First-principles data

silicon vacancy near the interface between SiO2 and Si0.75Ge0.25(001) strained to the Si lattice, 3.3 Å into the Si0.75Ge0.25 from interface 2, at a site bonded to 1 Ge + 3 Si | HSE06 hybrid DFT (remark: one site in one model; the defect moves or rebonds away from this site) | net magnetic moment (spin only) in charge state +2 0.00 μB | d_min(Si-Ge) across the vacancy, q = +2 2.38 Å